yttrium cobalt antimonide (Y2CoSb) (P21/m)
functional: DFT (r2SCAN)
field gradient Vzz (Co): -4.07 ×10²¹ V/m²
field gradient's asymmetry (Co): 0.30
quadrupole coupling size (Co): 41.4 MHz
highest NQR line (Co): 8.78 MHz
field gradient Vzz (Sb): 2.00 ×10²¹ V/m²
field gradient's asymmetry (Sb): 0.24

ordered Sn0.5Ge0.5O2 (Cmmm)
functional: DFT (r2SCAN)
field gradient Vzz (Sn): -2.91 ×10²¹ V/m²
field gradient's asymmetry (Sn): 0.51
field gradient Vzz (Ge): 4.19 ×10²¹ V/m²
field gradient's asymmetry (Ge): 0.16
quadrupole coupling size (Ge): 19.8 MHz
highest NQR line (Ge): 3.30 MHz